crystal; space group; method; remark; configurational energy relative to the ordered Pmm2 structure containing 38% unlike pairs [meV/atom]
As8Ga3In5; Pm; DFT (LDA); doubtful: it includes the strain energy of another functional's geometry; 3.998